{"compound": "IrPt", "space_group": "Pm-3m", "method": "PBEsol", "mass density [g/cm3]": 21.67, "average nearest-neighbor distance [Å]": 2.681, "a [Å]": 3.096, "average of the 8 shortest interatomic distances from the Ir site [Å]": 2.681}
{"compound": "ordered In0.25Ga0.25Al0.5P", "space_group": "Amm2, #38", "method": "PBEsol", "mass density [g/cm3]": 3.495, "average nearest-neighbor distance [Å]": 2.382, "a [Å]": 3.936, "b-axis length [Å]": 7.885, "c lattice constant [Å]": 11.10, "average of the 4 shortest interatomic distances from the P site [Å]": 2.410}